HfSSe-over-ZrS2 heterostructure (S-Hf-Se upward) with a top-layer displacement of 7/12 along the long cell diagonal relative to AbC CaB stacking, sites lettered from the bottom, anions in capitals, strained to a common lattice, AbC AbC is at 1/3 by r2SCAN+rVV10 (remark: not checked against measurements) → total energy relative to the AbC AbC-stacked bilayer 24.27 meV per unit cell, distance from the top atomic plane of the lower layer to the bottom atomic plane of the upper layer 3.171 Å, electrostatic potential of the top vacuum region relative to the bottom one -34.0 mV